Computed values

Formula, Symmetry, Functional, Result
Ca2Pd5Al2Sn, P4/mbm, r2SCAN meta-GGA, states at Fermi level with spin-orbit coupling 0.42 per eV per atom
HfP₂O₆F₂, "P-3m1, #164", r2SCAN+rVV10, formation energy -3.0 eV/atom
SrMnSi (strontium manganese silicide), "P4/nmm, #129", r2SCAN meta-GGA, formation energy -0.5 eV/atom
YBi₃Mo₂O₁₂ (yttrium bismuth molybdenum oxide), "C2/c, #15", r2SCAN meta-GGA, distance to the next valence band 0.00 eV
La₂Pd₄ZnGe₃ (lanthanum palladium zinc germanide), "P-4m2, #115", r2SCAN meta-GGA, reflectance (450 nm) 41 %; reflectance (550 nm) 48 %; reflectance (633 nm) 53 %; reflectance (650 nm) 54 %
TaPt6Al, P4/mmm, r2SCAN meta-GGA, permittivity at 633 nm (ε1) 17; permittivity at 633 nm (ε2) 32
intermetallic LiNi₂Sn, "Fm-3m, #225", r2SCAN meta-GGA, reflectance (450 nm) 36 %; reflectance (550 nm) 47 %; reflectance (633 nm) 54 %; reflectance (650 nm) 55 %
TbB₆ (terbium boride), "Pm-3m, #221", r2SCAN meta-GGA, formation energy -0.5 eV/atom
NbVFe, Imma, r2SCAN meta-GGA, magnetisation 0.42 T; spin polarisation at Fermi level 31 %
intermetallic ErPdIn, "P-62m, #189", r2SCAN meta-GGA, bulk modulus 100 GPa
quaternary Heusler MnFeNiGa, "F-43m, #216", r2SCAN meta-GGA, site moments (Fe) 2.12 μB; site moments (Ni) 0.41 μB
TiTaRhIr, I-4m2, r2SCAN meta-GGA, "electrons per atom (filled shells, Ir 5d) 7.9; band centre from the Fermi level (filled shells, Ir 5d) -3.60 eV"
B-type AlP₃O₉, -, r2SCAN meta-GGA, mean electron effective mass 0.58 m_e
Rb₃Li₂GaF₉ (rubidium lithium gallium fluoride), "P-3m1, #164", r2SCAN meta-GGA, field gradient Vzz (Li) -0.01 ×10²¹ V/m²; field gradient Vzz (Ga) 0.01 ×10²¹ V/m²
intermetallic PtAg₂Zn₆, "C2/c, #15", r2SCAN meta-GGA, volume 15 Å³/atom
Er₃Cu₃Sb₄ (erbium copper antimonide), "I-43d, #220", r2SCAN meta-GGA, formation energy -0.8 eV/atom